LaF3 [P63/mmc], (10-10) surface
functional: r2SCAN meta-GGA
E_surf: 0.6 J/m2

Nb3Al2C (niobium aluminum carbide) [P4_132], (110) facet
functional: r2SCAN meta-GGA
E_surf: 2.4 J/m2

Rb2S5 [P212121], (001) surface
functional: r2SCAN+rVV10
E_surf: 0.2 J/m2

Cu2Al [P63/mmc], (10-12) surface
functional: r2SCAN meta-GGA
E_surf: 1.5 J/m2

Na2ZnPtO4 (sodium zinc platinum oxide) [P2/c], (100) facet
functional: r2SCAN meta-GGA
E_surf: 1.2 J/m2

CdBeS2 (cadmium beryllium sulfide) [Pna2_1], (010) facet
functional: r2SCAN meta-GGA
E_surf: 0.5 J/m2

SbNS2F6 [C2/m], (100) surface
functional: r2SCAN+rVV10
E_surf: 0.2 J/m2

BaGe5 (barium germanide) [Imma], (001) facet
functional: r2SCAN meta-GGA
E_surf: 0.4 J/m2

SrZnF4 [Cmc21], (021) surface
functional: r2SCAN+rVV10
E_surf: 0.7 J/m2

AgGa(SeO4)2 [C2/m], (10-1) facet
functional: r2SCAN meta-GGA
E_surf: 0.4 J/m2

Ni4V2O9 [P-3c1], (10-14) surface
functional: r2SCAN+U
E_surf: 1.0 J/m2

Sc2TiIr5B2 (scandium titanium iridium boride) [P4/mbm], (111) facet
functional: r2SCAN meta-GGA
E_surf: 2.5 J/m2

C2N2 [Pbca], (010) facet
functional: r2SCAN meta-GGA
E_surf: 0.0 J/m2

4H-SiC, (11-20) facet
functional: r2SCAN meta-GGA
E_surf: 3.0 J/m2
measured: SiC (phase not stated): mean surface energy 2.8 J/m² (ceramic)

Tc-Ni compound Tc7Ni9 [I4/mmm], (001) facet
functional: r2SCAN meta-GGA
E_surf: 2.7 J/m2

Mg-Zr-Ga compound MgZr2Ga2 [P4/mbm], (221) facet
functional: r2SCAN meta-GGA
E_surf: 1.8 J/m2

Mg2HgCdSe4 [I-42m], (101) surface
functional: r2SCAN+rVV10
E_surf: 0.6 J/m2

ordered AlSb0.75As0.25 [P-43m], (310) facet
functional: r2SCAN+rVV10
E_surf: 0.9 J/m2

Y5Bi4Se (yttrium bismuth selenide) [I4/m], (001) facet
functional: r2SCAN+rVV10
E_surf: 0.6 J/m2

Tl5Nb2S4Br9 [Immm], (011) surface
functional: r2SCAN+rVV10
E_surf: 0.2 J/m2

Ca4HgSe5 (calcium mercury selenide) [R3m], (11-23) facet
functional: r2SCAN meta-GGA
E_surf: 0.5 J/m2

LaYO2(O2) [P2_1/m], (11-1) facet
functional: r2SCAN meta-GGA
E_surf: 0.8 J/m2

CaIn2 [P63/mmc], (0001) surface
functional: r2SCAN+rVV10
E_surf: 0.9 J/m2

La2Pt3Ge (lanthanum platinum germanide) [Pmm2], (101) facet
functional: r2SCAN meta-GGA
E_surf: 1.1 J/m2